crystal, space group, case, method, remark, result
Ga3AlCu4O8, C2/m, -, PBEsol, -, excess enthalpy over a mechanical mixture of P63/mmc CuAlO2 and P63/mmc CuGaO2 5.849 meV atom⁻¹
Pt3Mg, Cmmm, "Ag_Pt defect (next to 4 Mg and 8 Pt), 8.33% Ag", PBEsol, -, electronic density of states near the Fermi level (within about 0.4 eV) 0.604 states/eV per atom
Hf2VSnS8, P2/m, "sheet, 2 layers", vdW-DF-C09, -, workfunction 6.00 eV
MnS2O6F2, P-3, "Vac_F^{×} defect, 33-atom cell", r2SCAN, -, total spin moment per cell 14 μB
NiNbSi, P4/nmm, "(1 0 0) surface, 5.3 Å film", r2SCAN+rVV10, -, calculated VBM–CBM gap 0.00 eV
Zr2Lu2O7, C2/m, "(1 1 0) surface, 5.4 Å film", HSE06, -, E_surf 1.15 J m⁻²
BiKSTe, R3m, -, SG4, -, average high-frequency dielectric constant 9.935; zero-frequency electronic refractive index (directional average) 3.152
NiFe2Te2, -, "Co_Fe defect in a sheet, 1 in 8", PBEsol, -, unit-cell parameter a 4.535 Å; unit-cell edge length b 5.926 Å; geometric thickness (center to center of the outermost atoms) 3.751 Å; average distance from the dopant atom to the nearest neighboring atom 2.254 Å; relative change in area per atom -0.525 %
Pu2ZnGa3, R-3m, -, LDA, doubtful: it includes the strain energy of another functional's geometry, heat of formation -0.42 eV/atom
CrZn7Ir, Imm2, -, SevenNet-0 (machine-learned potential), -, volume 14.3 Å³/atom
Cu2Ba3O5, Immm, "(0 1 0) surface, 4.0 Å film", BEEF-vdW, -, valence band maximum below the vacuum level 3.46 eV
Ag2LaMg, P63/mmc, "(11-20) surface, 9.6 Å film", r2SCAN, -, electronic density of states near the Fermi level (within about 0.2 eV) 0.748 states/eV per atom